Computed values

crystal	space group	functional	remark	top zone-centre optical mode [cm-1]
Mo$_{2}$Ni	I4/mcm, tetragonal	MACE-MPA-0 (machine-learned potential)	without LO-TO splitting	270
Rb$_{2}$Se$_{5}$	C2/m, monoclinic	WC	without LO-TO splitting	235
Sc2HfP2	P4/mbm	MACE-MPA-0 (machine-learned potential)	without LO-TO splitting	260
Li$_{2}$BaCaP$_{2}$	P$\bar{3}$m1, trigonal	PBEsol	without LO-TO splitting	417
TiPt$_{2}$Al$_{4}$	R$\bar{3}$m, rhombohedral	PET-OMat-S (machine-learned potential)	without LO-TO splitting	366
Ru$_{2}$RhCo$_{3}$	P3m1, trigonal	PBEsol	without LO-TO splitting	290
Pb$_{3}$CdSeTe$_{3}$	Cm, monoclinic	PBEsol	without LO-TO splitting	124
NbCuAl	I4mm, tetragonal	PBEsol	without LO-TO splitting	319
Au$_{3}$In$_{5}$Sb	Imm2, orthorhombic	PBEsol	without LO-TO splitting	145
La$_{3}$Co$_{2}$Ge$_{4}$	C2/m, monoclinic	SevenNet-0 (machine-learned potential)	without LO-TO splitting	228
V5RhPt4	P4/mmm	PET-OMat-S (machine-learned potential)	without LO-TO splitting	284
HfTa4Ir5	P4/mmm	PBEsol	without LO-TO splitting	178